With r²SCAN, we obtain for tetragonal Y3Ni2Au in P4/mmm an interband ε2 (3 eV) of 7.3 and an interband ε2 (5 eV) of 9.7.
Calculations on cubic KNa3Cd4F12 in Im-3 with HSE06 yield a calculated band gap of 5.36 eV.
Calculations on triclinic CuNi2IrO6 in P1 with r2SCAN+U yield an electrons per atom (filled shells, Cu 3d) of 9.2, a band centre from the valence band top (filled shells, Cu 3d) of -3.71 eV, an electrons per atom (filled shells, Ni 3d) of 8.2, a band centre from the valence band top (filled shells, Ni 3d) of -3.13 eV, an electrons per atom (filled shells, Ir 5d) of 6.2 and a band centre from the valence band top (filled shells, Ir 5d) of -4.77 eV.
Calculations on monoclinic K2CuPd3F12 in C2/m with r2SCAN+U yield a mean Bader basin volume (K) of 21.8 Å³, a mean Bader basin volume (Cu) of 9.2 Å³, a mean Bader basin volume (Pd) of 13.4 Å³ and a mean Bader basin volume (F) of 14.9 Å³.
Calculations on tetragonal TaMo4Si3 in I4/mcm with r²SCAN yield an interband ε2 (3 eV) of 16 and an interband ε2 (5 eV) of 12.
Calculations on LaYCu2 in Amm2 with r²SCAN yield a unscreened plasma energy of free electrons of 3.29 eV, a least unscreened plasma energy over polarisations of 2.90 eV, a lowest plasmon of 11.94 eV, a plasmonic quality −ε1/ε2 at 633 nm of 0.63, a sunlight absorbed by an opaque piece of 38 % and a daylight through a 10 nm film of 38 %.
Calculations on rhombohedral Rb6ZnCl8 in R-3 with r2SCAN+rVV10 yield a calculated band gap of 4.90 eV.
Calculations on rhombohedral CaHfSb2 in R3m with r2SCAN+rVV10 yield a unscreened plasma energy of free electrons of 2.79 eV, a least unscreened plasma energy over polarisations of 2.61 eV, a lowest plasmon of 14.67 eV, a sunlight absorbed by an opaque piece of 57 %, a daylight through a 10 nm film of 42 % and a width of hyperbolic range of 0.00 eV.